First-principles data

Crystal	Case	Method	Remark	Result
parallel bilayer of SnS2 on H-MoTe2 sliding from AbA BcA to AbA CaB stacking	site letters run upward, cations lowercase and anions uppercase, layers constrained to equal in-plane lattice constants	rev-vdW-DF2	not checked against measurements; rough, as the gap is nearly or fully closed	change in the electrostatic potential step (top vacuum minus bottom vacuum) 84.1 mV; half the magnitude of the change in 2D out-of-plane polarization on switching 0.372 pC/m
a parallel bilayer of MoSe2 sliding from AbA BcB to AbA CaC stacking	at -4% biaxial strain, sites lettered from the bottom, anions in capitals	HSE06-D3(BJ) on r2SCAN+rVV10 geometries	not checked against measurements	change in the electrostatic potential step (top vacuum minus bottom vacuum) 66.3 mV; half the magnitude of the change in 2D out-of-plane polarization on switching 0.294 pC/m
2L α-In2Se3 (tetrahedral sides inward, AcBbA/BcCaB → AcBbA/CaAbC sliding)	strain: -2% biaxial, stacking order: bottom → top, anions: uppercase	HSE06-D3(BJ) on r2SCAN+rVV10 geometries	not checked against measurements; a layer's own planes slip at some shifts, so it may keep its form only by symmetry	change in the electrostatic potential step (top vacuum minus bottom vacuum) 10.3 mV; half the magnitude of the change in 2D out-of-plane polarization on switching 0.046 pC/m
parallel-aligned BN homobilayer undergoing in-plane interlayer translation from Ab Bc to Ab Ca registry	compressive normal stress of 2 GPa across the layers, letters run bottom to top, capital letters denote anions	HSE06-D3(BJ) on r2SCAN+rVV10 geometries	not checked against measurements	change in the electrostatic potential step (top vacuum minus bottom vacuum) -321.8 mV; half the magnitude of the change in 2D out-of-plane polarization on switching 1.425 pC/m
parallel H-MoTe2 homobilayer along the lateral displacement pathway from AbA BcB to AbA CaC	strain: +1% biaxial, stacking order: bottom → top, anions: uppercase	HSE06-D3(BJ) on r2SCAN+rVV10 geometries	not checked against measurements	change in the electrostatic potential step (top vacuum minus bottom vacuum) 113.0 mV; half the magnitude of the change in 2D out-of-plane polarization on switching 0.500 pC/m
antiparallel SnS2 bilayer undergoing an interlayer translation from the AbC AcB to the AbC BaC registry	compressive normal stress of 1 GPa across the layers, letters run bottom to top, capital letters denote anions	HSE06-D3(BJ) on r2SCAN+rVV10 geometries	not checked against measurements	change in the electrostatic potential step (top vacuum minus bottom vacuum) -23.3 mV; half the magnitude of the change in 2D out-of-plane polarization on switching 0.103 pC/m
antiparallel ZrSe2 bilayer undergoing an interlayer translation from the AbC AcB to the AbC BaC registry	stacking written from the bottom layer up, anion sites capitalized	LDA	not checked against measurements; rough, as the gap is nearly or fully closed	change in the electrostatic potential step (top vacuum minus bottom vacuum) -241.9 mV; half the magnitude of the change in 2D out-of-plane polarization on switching 1.071 pC/m; interlayer slip barrier 11.97 meV per unit cell; lateral sliding barrier divided by the in-plane cell area 1.005 meV/Å²; critical shear stress for interlayer sliding 238 MPa
parallel InSe homobilayer undergoing a sliding-induced stacking transition from AbbA BccB to AbbA CaaC	strain: +4% biaxial, stacking order: bottom → top, anions: uppercase	HSE06-D3(BJ) on r2SCAN+rVV10 geometries	not checked against measurements	change in the electrostatic potential step (top vacuum minus bottom vacuum) -62.4 mV; half the magnitude of the change in 2D out-of-plane polarization on switching 0.276 pC/m
parallel bilayer of WSi2N4 sliding from AbBcBbA BcCaCcB to AbBcBbA CaAbAaC stacking	stacking written from the bottom layer up, anion sites capitalized	r2SCAN+rVV10	not checked against measurements	change in the electrostatic potential step (top vacuum minus bottom vacuum) -267.2 mV; half the magnitude of the change in 2D out-of-plane polarization on switching 1.183 pC/m; interlayer binding energy per unit area 27.21 meV/Å²; interlayer slip barrier 12.71 meV per unit cell; lateral sliding barrier divided by the in-plane cell area 1.751 meV/Å²; critical shear stress for interlayer sliding 524 MPa
parallel bilayer of WSi2N4 on MoSi2N4 sliding from AbBcBbA BcCaCcB to AbBcBbA CaAbAaC stacking	site letters run upward, cations lowercase and anions uppercase, layers constrained to equal in-plane lattice constants	HSE06-D3(BJ) on r2SCAN+rVV10 geometries	not checked against measurements	change in the electrostatic potential step (top vacuum minus bottom vacuum) -255.6 mV; half the magnitude of the change in 2D out-of-plane polarization on switching 1.131 pC/m
a parallel bilayer of MoS2 sliding from AbA BcB to AbA CaC stacking	under a vertical pressure of 2 GPa, sites lettered from the bottom, anions in capitals	HSE06-D3(BJ) on r2SCAN+rVV10 geometries	not checked against measurements	change in the electrostatic potential step (top vacuum minus bottom vacuum) 155.0 mV; half the magnitude of the change in 2D out-of-plane polarization on switching 0.686 pC/m
bilayer of α-In2Se3-type In2S3 (fourfold side down) sliding from AbBcA BaAcB to AbBcA CbBaC stacking	stacking written from the bottom layer up, anion sites capitalized	HSE06-D3(BJ) on r2SCAN+rVV10 geometries	not checked against measurements; a layer's own planes slip at some shifts, so it may keep its form only by symmetry	change in the electrostatic potential step (top vacuum minus bottom vacuum) 43.7 mV; half the magnitude of the change in 2D out-of-plane polarization on switching 0.193 pC/m
parallel bilayer of CdI2-type CaCl2 on InSe sliding from AbbA BcA to AbbA CaB stacking	site letters run upward, cations lowercase and anions uppercase, layers constrained to equal in-plane lattice constants	HSE06-D3(BJ) on r2SCAN+rVV10 geometries	not checked against measurements	change in the electrostatic potential step (top vacuum minus bottom vacuum) -70.8 mV; half the magnitude of the change in 2D out-of-plane polarization on switching 0.314 pC/m
an antiparallel bilayer of PtSe2 sliding from AbC AcB to AbC BaC stacking	at +2% biaxial strain, sites lettered from the bottom, anions in capitals	HSE06-D3(BJ) on r2SCAN+rVV10 geometries	not checked against measurements	change in the electrostatic potential step (top vacuum minus bottom vacuum) -179.7 mV; half the magnitude of the change in 2D out-of-plane polarization on switching 0.796 pC/m
antiparallel PtS2 bilayer undergoing an interlayer translation from the AbC AcB to the AbC BaC registry	stacking written from the bottom layer up, anion sites capitalized	HSE06-D3(BJ) on r2SCAN+rVV10 geometries	not checked against measurements	change in the electrostatic potential step (top vacuum minus bottom vacuum) -183.7 mV; half the magnitude of the change in 2D out-of-plane polarization on switching 0.813 pC/m
a bilayer of α-In2Se3-type Ga2S3 (fourfold side down) sliding from AbBcA BaAcB to AbBcA CbBaC stacking	sites lettered from the bottom, anions in capitals	HSE06-D3(BJ) on r2SCAN+rVV10 geometries	not checked against measurements	change in the electrostatic potential step (top vacuum minus bottom vacuum) -16.6 mV; half the magnitude of the change in 2D out-of-plane polarization on switching 0.074 pC/m